DFT results

KNdW2O8 (C2/m) was studied in HSE06 (remark: 4f levels left out), where its theoretical Eg (direct) equals 5.18 eV and its theoretical band-gap energy (incl. SOC) equals 5.10 eV.
CuHgInTe3 (C2221) was studied in HSE06+D3, where its mean atomic volume equals 30.4 Å³ per atom.